At the r2SCAN level, the (100) facet of tetragonal NiPtCoFe in I-4m2 (5.5 Å film) shows a surface energy per unit area of 2.43 J/m2.
According to MACE-MPA-0 (machine-learned potential), tetragonal AlWTa2 in P4/mmm has a cell volume per atom of 16.7 Å³/atom.
According to r2SCAN, the (11-20) facet of rhombohedral OsKF6 in R-3 (7.5 Å film) has a net spin moment of 0.38 μ_B/atom.
According to BEEF-vdW, Sn(Ge) in rhombohedral Al4NiGdGe2 in R-3m (1 in 8) (remark: doubtful: it includes the strain energy of another functional's geometry) has a substitution energy E_sub of 0.85 eV.
At the PBEsol+DMFT level, the (001) facet of tetragonal PtRh2 in I4/mmm (11.5 Å film) shows a largest local d moment surviving at long times in the paramagnet of 0.289 μ_B, a largest instantaneous d-shell magnetic moment of 1.336 μ_B and a quasiparticle mass enhancement of 1.257.
At the rVV10 level, monoclinic Mo3TiS7Se in Pm shows a mean density of states in a window of roughly ±0.4 eV centred on E_F of 0.356 states/eV per atom.
At the r²SCAN+rVV10 level, a neutral Li interstitial in La2GeS5 in Pbam (32-atom cell) shows a calculated energy separation between the highest filled and lowest empty states of 0.000 eV.
At the WC level, the (100) surface of Rh2InSn in I4/mmm (6.5 Å film) shows a mean density of states in a window of roughly ±0.2 eV centred on E_F of 0.724 states/eV per atom.
According to optB88-vdW, the (110) facet of cubic PtSnGe in F-43m (11.0 Å film) has a surface energy per unit area of 0.72 J/m2.
According to LDA, Sn(Se) (site 1 of 4) in 4Ha-TaSe2 (1 in 32) (remark: doubtful: the cells may differ in a second way, such as a distortion that only some of them made, so their differences needn't come from the stated change) has a mean density of states in a window of roughly ±0.4 eV centred on E_F of 0.528 states/eV per atom.
According to SevenNet-0 (machine-learned potential), monoclinic Zr4AsSeS4 in Cm has a VRH shear modulus G of 27.10 GPa, a Hill-averaged Young's modulus of 70.29 GPa, a highest zone-center phonon frequency of the computed cell of 303.5 cm^-1, a mixing enthalpy with respect to C2/m Zr4AsSe5 and C2/m Zr4AsS5 of -3.928 meV/atom, a ν_H of 0.297 and a longitudinal acoustic velocity (polycrystalline average) of 4.417 km s⁻¹.
According to r²SCAN+rVV10, a neutral Sc vacancy (site 4 of 4) in Sc4InAl2N7 in Cm (42-atom cell) (remark: doubtful: the moment doesn't fit the electron count, so bands are partly filled on this k-mesh) has a calculated largest gap near E_F of 1.524 eV and a calculated energy separation between the highest filled and lowest empty states of 0.000 eV.
At the PET-OMAD-S (machine-learned potential) level, monoclinic BeMgSi2As2P2 in C2 shows a bulk modulus B of 76 GPa.
At the WC level, cubic Ba8As4SeS in F-43m (remark: doubtful: it includes the strain energy of another functional's geometry) shows a mixing enthalpy with respect to Fd-3m Ba4As2S and Fd-3m Ba4As2Se of 0.809 meV/atom.
According to PBEsol, Ni(Mn) in monoclinic H2MnPCO6 in C2/m (1 in 4) has a total magnetic moment per cell of 17 μ_B and a largest local spin magnetic moment μ_spin of 4.385 μ_B.
According to r²SCAN+rVV10, a nanosheet of rhombohedral NiI3 in R-3 (2 layers) has a spin polarisation near the Fermi level of 86.24 % and a largest local spin magnetic moment μ_spin of 1.161 μ_B.
According to SevenNet-0 (machine-learned potential), monoclinic Cu6Ni5 in C2/m has a VRH shear modulus G of 52.45 GPa, a Hill-averaged Young's modulus of 142.8 GPa, a ν_H of 0.361, a longitudinal acoustic velocity (polycrystalline average) of 5.184 km s⁻¹, a S-wave velocity of the polycrystalline material of 2.414 km s⁻¹ and a Debye characteristic temperature from elastic data of 360.5 K.
According to HSE06, the (010) facet of monoclinic Ir5Fe in Cm (6.8 Å film) has a calculated bandgap of 0.00 eV.
At the HSE06 level, neutral V(Mg) in monoclinic In4La3Mg2 in C2/m (36-atom cell) shows a mean density of states in a window of roughly ±0.4 eV centred on E_F of 0.507 states/eV per atom.
At the optB88-vdW level, neutral V(Te) in rhombohedral ordered GeSe0.5Te0.5 in R3m (28-atom cell, from the pure elements) (remark: doubtful: it includes the strain energy of another functional's geometry) shows an E_f of 2.18 eV.
At the r²SCAN+SOC level, In(Zn) (site 3 of 3) in tetragonal Ga3Zn4Ca2Si in P-4m2 (1 in 12) shows a mean density of states in a window of roughly ±0.4 eV centred on E_F of 0.286 states/eV per atom.
At the AM05 level, tetragonal NbSr2O4 in I4/mmm shows a mean density of states in a window of roughly ±0.4 eV centred on E_F of 0.359 states/eV per atom.
According to PBEsol, trigonal GaMg2 in P31m has a mean density of states in a window of roughly ±0.4 eV centred on E_F of 0.340 states/eV per atom.
At the HSE06 level, C(O) (site 1 of 4) in orthorhombic Sn2Sr3O7 in Cmcm (1 in 14) shows a unit-cell parameter a of 20.66 Å, a length of lattice vector b of 5.839 Å, a unit cell dimension c of 5.764 Å, an average of the 2 shortest interatomic distances from the doping site of 2.149 Å and a ΔV/V (per-atom volumes) of 2.499 %.